DFT results

At the HSE level, N incorporated on the O sublattice in monoclinic hafnium dioxide (P2₁/c, no. 14) (remark: N_O(+5) may not be converged) shows a transition level above valence band (+5/+4) of 0.53 eV and a transition level below conduction band (+5/+4) of 5.15 eV.

According to HSE, Se vacancy in AgBi2Se3Cl (P21/m) (site 2e at 0.69 0.25 0.59) (remark: further charges may be stable) has a transition level above valence band (+2/0) of 0.69 eV and a transition level below conduction band (+2/0) of 0.41 eV.